Simulation summary

Q: What does EV93 give for Re₅Fe in Cmmm, orthorhombic (in the Mn₅Fe lattice) (remark: doubtful: a control may not isolate what it is meant to, or may not be quite as described)?
A: The density of states N(E) averaged over approximately EF ± 0.2 eV is 0.922 states/eV per atom.

Task: estimate the DFT (PBEsol) result for Mn₅Tl₂Al in I4/mmm, tetragonal (remark: not the ground state).
Answer: density of states N(E) averaged over approximately EF ± 0.2 eV 0.821 states/eV per atom, spin polarization P close to the Fermi level 1.04 %, Hill shear modulus 51.72 GPa, Young's modulus E in the Hill approximation 135.3 GPa, elastic stiffness constant C11 188.4 GPa and elastic stiffness constant C12 100.7 GPa